Computed values

* In₂Zn₃Se₆ (R3, no. 146), Zn_In, Wyck. 3a, frac. coords. 0 0 0.5: r2SCAN+rVV10 with HSE06 band edges transition level ε(0/-) measured from the VBM 0.06 eV, transition level ε(0/-) measured down from the CBM 1.82 eV
* m-HfO₂, (v_O–Lu_Hf) defect complex: HSE06 transition level ε(+/0) measured from the VBM 3.90 eV, transition level ε(+/0) measured down from the CBM 1.78 eV, transition level ε(0/-) measured from the VBM 4.51 eV, transition level ε(0/-) measured down from the CBM 1.17 eV, transition level ε(-/2-) measured from the VBM 5.59 eV, transition level ε(-/2-) measured down from the CBM 0.09 eV
* Ag₂B₂SeS₃ (C2, no. 5), S_Se: HSE06 (remark: further charges may be stable) transition level ε(0/2-) measured from the VBM 2.48 eV, transition level ε(0/2-) measured down from the CBM 0.27 eV
* ZnCdHg₂S₄ (I4̄2m, no. 121), v_Cd: HSE06 transition level ε(4+/2+) measured from the VBM 0.42 eV, transition level ε(4+/2+) measured down from the CBM 0.95 eV, transition level ε(2+/0) measured from the VBM 0.76 eV, transition level ε(2+/0) measured down from the CBM 0.61 eV, transition level ε(0/2-) measured from the VBM 0.81 eV, transition level ε(0/2-) measured down from the CBM 0.56 eV
* AlScLa₂O₆ (P2₁/c, no. 14), La_Sc: r2SCAN with HSE06 band edges (remark: further charges may be stable) transition level ε(+/0) measured from the VBM 0.80 eV, transition level ε(+/0) measured down from the CBM 5.11 eV
* ScSb₃Te₆ (R3̄m, no. 166), Sb_Te, Wyckoff site 6c, atomic coordinates 0, 0, 0.21: r2SCAN+rVV10 with HSE06 band edges transition level ε(0/-) measured from the VBM 0.02 eV, transition level ε(0/-) measured down from the CBM 0.96 eV
* BaAgSF (P4/nmm), F vacancy: r2SCAN with HSE06 band edges (remark: further charges may be stable) transition level ε(+/-) measured from the VBM 2.47 eV, transition level ε(+/-) measured down from the CBM 0.06 eV
* Nb₂Bi₂SrO₉ (Cmc2₁, no. 36), Sn_Bi: r2SCAN with HSE06 band edges transition level ε(+/-) measured from the VBM 2.47 eV, transition level ε(+/-) measured down from the CBM 1.17 eV
* monoclinic ZrO2 (P21/c), Al on Zr's site: DD-RSH-CAM transition level ε(0/-) measured from the VBM 1.82 eV, transition level ε(0/-) measured down from the CBM 4.35 eV
* brownmillerite-type In₂Sr₂O₅, v_In, 4b (0.25, 0.56, 0.03): r2SCAN with HSE06 band edges transition level ε(+/0) measured from the VBM 0.08 eV, transition level ε(+/0) measured down from the CBM 2.23 eV, transition level ε(2-/3-) measured from the VBM 1.45 eV, transition level ε(2-/3-) measured down from the CBM 0.86 eV
* ZnCdTe₂ (Cm, no. 8), v_Zn, Wyck. 2a, frac. coords. 0.49 0 0.49: HSE06 transition level ε(2+/0) measured from the VBM 0.18 eV, transition level ε(2+/0) measured down from the CBM 1.66 eV, transition level ε(0/-) measured from the VBM 0.42 eV, transition level ε(0/-) measured down from the CBM 1.42 eV, transition level ε(-/2-) measured from the VBM 0.56 eV, transition level ε(-/2-) measured down from the CBM 1.28 eV
* CdZnSi2P4 (I-4), O on P's site: HSE06 transition level ε(+/-) measured from the VBM 1.61 eV, transition level ε(+/-) measured down from the CBM 0.53 eV
* theta-Al₂O₃ (C2/m, no. 12), (N_O–Ga_Al) defect complex: HSE06 transition level ε(3+/+) measured from the VBM 0.03 eV, transition level ε(3+/+) measured down from the CBM 6.54 eV, transition level ε(+/0) measured from the VBM 1.33 eV, transition level ε(+/0) measured down from the CBM 5.24 eV, transition level ε(0/-) measured from the VBM 2.60 eV, transition level ε(0/-) measured down from the CBM 3.97 eV
* Zn4B6O13 (I-43m), interstitial Zn: HSE06 (remark: further charges may be stable) transition level ε(2+/+) measured from the VBM 3.27 eV, transition level ε(2+/+) measured down from the CBM 2.21 eV, transition level ε(+/0) measured from the VBM 3.77 eV, transition level ε(+/0) measured down from the CBM 1.71 eV
* zinc-blende ZnS (F4̄3m, no. 216), v_S: r2SCAN with HSE06 band edges transition level ε(2+/0) measured from the VBM 1.65 eV, transition level ε(2+/0) measured down from the CBM 1.72 eV, transition level ε(0/-) measured from the VBM 2.92 eV, transition level ε(0/-) measured down from the CBM 0.45 eV, transition level ε(-/2-) measured from the VBM 3.04 eV, transition level ε(-/2-) measured down from the CBM 0.33 eV
* Bi₂NdO₄Br (P4/mmm, no. 123), Mn_Nd: HSE06 (remark: further charges may be stable; 4f levels left out) transition level ε(3+/2+) measured from the VBM 0.05 eV, transition level ε(3+/2+) measured down from the CBM 2.08 eV, transition level ε(2+/0) measured from the VBM 0.11 eV, transition level ε(2+/0) measured down from the CBM 2.03 eV
* WSr₃O₆ (R3̄, no. 148), C_O, 18f site, fractional coordinates 0.03, 0.18, 0.41: HSE06 (remark: further charges may be stable) transition level ε(4+/3+) measured from the VBM 0.66 eV, transition level ε(4+/3+) measured down from the CBM 4.08 eV, transition level ε(3+/2+) measured from the VBM 1.91 eV, transition level ε(3+/2+) measured down from the CBM 2.82 eV, transition level ε(2+/+) measured from the VBM 3.04 eV, transition level ε(2+/+) measured down from the CBM 1.70 eV
* Ni₃Ta₂S₈ (Pbam, no. 55), Ni_Ta: HSE06 transition level ε(0/-) measured from the VBM 0.91 eV, transition level ε(0/-) measured down from the CBM 0.18 eV
* V₃Ba₅O₁₂F (P6₃/m, no. 176), Cl_O, atomic position 12i: 0.09, 0.35, 0.58: r2SCAN with HSE06 band edges (remark: further charges may be stable) transition level ε(+/0) measured from the VBM 3.70 eV, transition level ε(+/0) measured down from the CBM 1.98 eV
* orthorhombic W₃Y₂O₁₂, v_O, on the 8d position, fractional coordinates 0.24, 0.18, 0.48: DD-RSH-CAM transition level ε(2+/0) measured from the VBM 5.24 eV, transition level ε(2+/0) measured down from the CBM 3.71 eV, transition level ε(0/-) measured from the VBM 8.23 eV, transition level ε(0/-) measured down from the CBM 0.71 eV
* CdCu₂GeTe₂Se₂ (C2, no. 5), Li_Cd: r2SCAN+rVV10 with HSE06 band edges transition level ε(0/-) measured from the VBM 0.04 eV, transition level ε(0/-) measured down from the CBM 0.75 eV
* Y6TeO12 (R-3), interstitial Y: HSE06 transition level ε(3+/+) measured from the VBM 2.43 eV, transition level ε(3+/+) measured down from the CBM 2.32 eV
* SrSi6N8 (Imm2), P on N's site, site 4c at 0.21 0 0.56: r2SCAN with HSE06 band edges transition level ε(2+/+) measured from the VBM 0.24 eV, transition level ε(2+/+) measured down from the CBM 4.21 eV, transition level ε(+/0) measured from the VBM 1.15 eV, transition level ε(+/0) measured down from the CBM 3.31 eV
* cinnabar (HgS) (P3221), F on S's site: r2SCAN+rVV10 with HSE06 band edges transition level ε(+/-) measured from the VBM 1.35 eV, transition level ε(+/-) measured down from the CBM 0.86 eV